Simulation summary

## CaHPZn in R$\bar{3}$m
B3PW91 results
volume per atom: 16.9 A^3/atom

## Ge$_2$Sr in R$\bar{3}$m
optPBE-vdW results
E$_f$: -0.51 eV atom⁻¹

## Ag$_3$CaZn$_2$ in Cmmm
HSEsol+SOC results
volume per atom: 18.9 A^3/atom

## CTiV in Cm
OFR2 results
electronic density of states near the Fermi level (within about 0.2 eV): 0.834 states/eV per atom

## In$_2$SSe$_5$Y$_2$ in Cm
LDA results
remark: doubtful: it includes the strain energy of another functional's geometry
mixing enthalpy with respect to P3m1 YInSe$_3$ and P3m1 YInS$_3$: 24.89 meV/atom

## K2ScSbTeS3 in Pm
HLE17 results
remark: doubtful
hole effective mass (harmonic mean over directions): 0.578 mₑ

## Ir2Zn3 in P-3m1
PBEsol results
remark: without LO-TO splitting
maximum zone-center phonon frequency (no LO-TO splitting): 269 cm^-1

## NaSe$_2$Ta in P$\bar{6}$m2
PBEsol results
frequency of the lowest Γ-point optical mode (negative values denote imaginary frequencies): 117.4 cm^-1
average lattice thermal conductivity at 300 K: 6.256 W/(m K)
κ$_{lat}$ ⊥ c at 300 K: 8.085 W/(m K)
c-axis phonon thermal conductivity κ$_{ph}$ at T = 300 K: 2.600 W/(m K)
mean κ$_{lat}$ of the monoisotopic crystal at T = 300 K: 6.356 W/(m K)